DFT results

## bare In0.5Ga0.5As (110) substrate, Ru atom (bonded to 4 O, and to As of the surface) of intact adsorbed RuO4, coverage 0.69 per nm²
r2SCAN ΔSCF on r2SCAN+rVV10 geometries results
remark: not checked against measurements; the alloy is an ordered stand-in; a bond of the surface opens; less sure for a transition metal in a compound
initial-state contribution to the ruthenium 3d5/2 chemical shift from ruthenium with 4 bonded oxygen neighbours in RuO4 vapour: -3.72 eV